DFT results

We ran HSE06+D3 on PNO5 (Cc) and found that its formation energy from the elements is -1.06 eV atom⁻¹.